{"compound": "reaction Ni(iPr-amd)2* → Ni(iPr-amd)* + iPr-amd* on Al/Ni-terminated NiAl(110) precovered with 3.0 C2H5 per nm²", "system": "1.64 nm² cell, iPr-amd: N,N'-diisopropylacetamidinate", "method": "rev-vdW-DF2", "remark": "the surface itself rearranges; DFT didn't follow the whole path", "r(Ni···N) of the scissile bond in the transition structure [angstrom]": 1.99, "abs(ν_imag) at the TS, rigid slab [1/cm]": 53, "net Bader charge on the adsorbate in the activated complex [e]": -1.26, "zero-point energy correction to the forward activation energy [eV]": 0.00}